Calculated properties

Crystal; Case; Functional; Remark; Average tail tilt angle from the surface normal [degrees]
bare tetragonal SrTiO3(001), SrO-ended; ordered monolayer of the phosphonic acid C18H39O3P (R-PO(OH)2 → RPO3H* + H*, R = octadecyl, H* on a surface anion), 3-molecule cell, 4.95 molecules/nm²; rev-vdW-DF2; "this kind of calculation missed its lab check; such tilts were far too large"; 30.3
pristine (10-10) face of GaN; ordered monolayer of the thiol C6H5F9S (R-SH → RS* + H*, R = 1H,1H,2H,2H-perfluorohexyl, H* on a surface anion), 2-molecule cell, 2.43 molecules/nm²; rev-vdW-DF2; "this kind of calculation missed its lab check; such tilts were far too large"; 58